Computed values

## amorphous InGaZnO4, O atom (bonded to 2 In, 1 Ga and 1 Zn at 1.85 to 2.42 Å), defect-free, quenched sample 6
LAK on r2SCAN geometries results
remark: such values missed their lab check; a learned potential made the glass
electric quadrupole coupling constant C_Q of the O-17 nucleus: -2.70 MHz

## free-standing HfO2 slab (parent phase: tetragonal P42/nmc, orientation: (112), cation layers: 8), indexed on a 3.6 × 3.6 × 5.2 Å cell, with 3 × (O replaced by 2 F) on each face per 36 Å² cell
r2SCAN+rVV10 results
remark: not checked against measurements
parent-crystal ΔE vs. bulk monoclinic (P21/c): 127.8 meV per cation

## Te at the Σ5 (210)[001] symmetric tilt grain boundary in fcc Ag, one solute atom per 0.75 nm²
r²SCAN results
remark: not checked against measurements
surface segregation energy from a substitutional site in bulk Ag, solute left at its as-cleaved site (negative if bound): -1.33 eV

## amorphous mixed oxide of indium, gallium and zinc in the atomic proportions 2:3:1, O atom (bonded to 3 Ga; 2.87 Å from the defect) at interstitial H (charge -1; as H on metal; nearest metals Ga at 1.5 Å, Ga at 1.9 Å, Ga at 3.1 Å, Ga at 3.6 Å and In at 3.8 Å)
LAK on r2SCAN geometries results
remark: such values missed their lab check; a learned potential made the glass; usually not the lowest form at this charge; includes a lasting rearrangement of the glass
electric quadrupole coupling constant C_Q of the O-17 nucleus: 5.06 MHz

## Y/F co-substituted polar orthorhombic ZrO2, Y at 3.12% of the cation sublattice and F at 1.56% of the anion sublattice, stress-free, one quasi-random Zr31YO63F cell
r²SCAN results
remark: not checked against measurements
tr(ε_∞)/3: 4.97

## hydroxylated α-Al2O3(0001), with 15.3 bridging OH per nm², band of the bend of OH bonded to two Al (the 3rd highest in wavenumber of 3 such; one mode per cell) at the reacting site before the step O-H* + HfI4 → O-HfI3* + HI, 1.4 nm² cell
rev-vdW-DF2 results
remark: such values missed their lab check in r2SCAN+rVV10; less sure, as it couples to atoms that were held
ω_harm: 741 1/cm

## Ag_Ru in RuSi(110) (CsCl type, Ru/Si termination, depth 0.2 Å)
BEEF-vdW on rescaled rev-vdW-DF2 geometries results
remark: the same calculation in rev-vdW-DF2 missed its lab check on pure metals; reference state: run without spin, though it may be magnetic
solute segregation energy (zero at the corresponding site 4.2 Å deep, negative where this site is more stable): -2.07 eV

## 5-atom Mn cluster on the bare TiN(100) surface, lowest flat-lying form
r2SCAN+rVV10 results
r_min(Mn-Mn) within the cluster: 2.68 Å
shortest distance to a surface N atom: 2.00 Å
Q_Bader of the cluster: 0.78 e
Hirshfeld-partitioned net spin moment on the supported cluster: 5.2 Bohr magnetons
cluster–support adhesion energy, E_adh (gas-phase cluster fixed in the adsorbed geometry as reference, positive for binding): 8.48 eV